Q: What does ωB97M-V//ωB97X-D3(BJ) give for gaseous SnMe(SiH3) (name: methyl(silyl)tin)?
A: The rms radius of the orbital vacated by ionization without geometry relaxation is 2.1 angstrom.

Task: estimate the ωB97M-V//ωB97X-D3(BJ) result for gaseous In(vinyl) (name: vinylindium).
Answer: rms radius of the orbital vacated by ionization without geometry relaxation 2.0 angstrom

Q: What does ωB97M-V//ωB97X-D3(BJ) give for gaseous La(SiH3)Cl2 (name: dichloro(silyl)lanthanum)?
A: The rms radius of the orbital vacated by ionization without geometry relaxation is 1.8 angstrom.

Q: What does ωB97M-V//ωB97X-D3(BJ) give for gaseous SnMe2F (name: fluorodimethyltin)?
A: The rms radius of the orbital vacated by ionization without geometry relaxation is 1.9 angstrom.

Q: What does ωB97M-V//ωB97X-D3(BJ) give for gaseous SnMe2(OH) (name: hydroxodimethyltin)?
A: The rms radius of the orbital vacated by ionization without geometry relaxation is 1.9 angstrom.